Calculated properties

At the HSE06 level, AuNi3Sn3 (Cm, No. 8) shows a D(E) averaged from about 0.2 eV below to about 0.2 eV above EF of 0.325 states/eV per atom. According to r2SCAN, V6Mo (C2/m, No. 12) has a D(E) averaged from about 0.2 eV below to about 0.2 eV above EF of 1.415 states/eV per atom. According to r2SCAN, the Y5Bi4S (001) surface (I4/m, No. 87) (t_film = 12.3 Å) has a D(E) averaged from about 0.2 eV below to about 0.2 eV above EF of 0.248 states/eV per atom. According to vdW-DF-C09, a (110) thin film of MnFeAl2 (thickness ~8 Å, In replacing the outermost Al atoms) has a D(E) averaged from about 0.2 eV below to about 0.2 eV above EF of 0.710 states/eV per atom, a degree of spin polarisation around EF of -17.85 % and a largest local spin magnetic moment μ_spin of 2.728 μ_B. At the vdW-DF2 level, the MgY2CoO6 (11-20) surface (R-3, No. 148) (t_film = 10.8 Å) shows a D(E) averaged from about 0.2 eV below to about 0.2 eV above EF of 0.469 states/eV per atom, a degree of spin polarisation around EF of -62.03 % and a largest local spin magnetic moment μ_spin of 1.935 μ_B. According to r2SCAN, the (11-20) surface of Co3Pt2NiSi3 (P3m1) (5.7 Å film) has a D(E) averaged from about 0.2 eV below to about 0.2 eV above EF of 0.340 states/eV per atom, a degree of spin polarisation around EF of -34.34 % and a largest local spin magnetic moment μ_spin of 1.432 μ_B. At the r2SCAN level, Mg7InSn2 (I4/mmm) shows a D(E) averaged from about 0.2 eV below to about 0.2 eV above EF of 0.194 states/eV per atom. According to r²SCAN+SOC, the AgCu2Al (001) surface (Pmmn, No. 59) (t_film = 14.0 Å) has a D(E) averaged from about 0.2 eV below to about 0.2 eV above EF of 0.275 states/eV per atom. At the PBEsol level, the Ta2NbRu (110) surface (Fm-3m, No. 225) (t_film = 6.8 Å) shows a D(E) averaged from about 0.2 eV below to about 0.2 eV above EF of 1.081 states/eV per atom. According to PBEsol, the Ir5RhAl6 (010) surface (Cmmm, No. 65) (t_film = 12.7 Å) has a D(E) averaged from about 0.2 eV below to about 0.2 eV above EF of 0.314 states/eV per atom. At the r²SCAN+D3(BJ) level, an atomically thin sheet of NbF4 (I4/mmm, No. 139) (layer number N = 1) shows a D(E) averaged from about 0.2 eV below to about 0.2 eV above EF of 0.320 states/eV per atom. At the r2SCAN level, Ta2WMo2 (Fmm2, No. 42) shows a D(E) averaged from about 0.2 eV below to about 0.2 eV above EF of 0.558 states/eV per atom. At the BEEF-vdW level, a (001) thin film of MnAl2Ge (film thickness ~8 Å, plane indexed on the ordered lattice) shows a D(E) averaged from about 0.2 eV below to about 0.2 eV above EF of 0.402 states/eV per atom and a largest local spin magnetic moment μ_spin of 0.661 μ_B. According to TM, Ru3CuAl2 (P-3m1, No. 164) has a D(E) averaged from about 0.2 eV below to about 0.2 eV above EF of 1.073 states/eV per atom. At the PBEsol level, the NiAgCu4 (10-10) surface (P-3m1, No. 164) (t_film = 9.0 Å) shows a D(E) averaged from about 0.2 eV below to about 0.2 eV above EF of 0.543 states/eV per atom. At the r2SCAN level, the L12 Co3Pd (111) surface (t_film = 4.1 Å) shows a D(E) averaged from about 0.2 eV below to about 0.2 eV above EF of 0.897 states/eV per atom, a degree of spin polarisation around EF of -63.26 % and a largest local spin magnetic moment μ_spin of 2.051 μ_B. According to HISS, a (10-10) thin film of Sc2InN (thickness ≈ 14 Å, indices referred to the ordered cell, Ga substituted for the outermost In) has a D(E) averaged from about 0.2 eV below to about 0.2 eV above EF of 0.475 states/eV per atom. At the HSE12s level, the (100) surface of Sc3SeS2 (Immm) (3.7 Å film) shows a D(E) averaged from about 0.2 eV below to about 0.2 eV above EF of 0.464 states/eV per atom. According to PBEsol, the (100) surface of ZrNb2C2 (Immm) (9.7 Å film) has a D(E) averaged from about 0.2 eV below to about 0.2 eV above EF of 0.448 states/eV per atom. According to LDA, the SrFeCoSi2 (100) surface (I-4m2, No. 119) (t_film = 5.9 Å) has a D(E) averaged from about 0.2 eV below to about 0.2 eV above EF of 0.862 states/eV per atom, a degree of spin polarisation around EF of -33.69 % and a largest local spin magnetic moment μ_spin of 1.541 μ_B. According to PBEsol, a (101) thin film of ZrRh5Al4 (thickness ≈ 9 Å, indices referred to the ordered cell, Ga substituted for the outermost Al) has a D(E) averaged from about 0.2 eV below to about 0.2 eV above EF of 0.441 states/eV per atom. At the r²SCAN+SOC level, the PtPd2Au (10-10) surface (R-3m, No. 166) (t_film = 8.0 Å) shows a D(E) averaged from about 0.2 eV below to about 0.2 eV above EF of 1.311 states/eV per atom. According to r²SCAN+SOC, SrAu5Zn (I-4m2, No. 119) has a D(E) averaged from about 0.2 eV below to about 0.2 eV above EF of 0.361 states/eV per atom. According to MVS, the Nb2Sn (001) surface (I4/mmm, No. 139) (t_film = 18.1 Å) has a D(E) averaged from about 0.2 eV below to about 0.2 eV above EF of 0.753 states/eV per atom.